Computed values

r²SCAN+rVV10 predicts that CaSiGeO<sub>5</sub> [C2/c] has an alloy formation enthalpy from the C2/c parent compounds CaGe<sub>2</sub>O<sub>5</sub> and CaSi<sub>2</sub>O<sub>5</sub> of -39.45 meV atom⁻¹.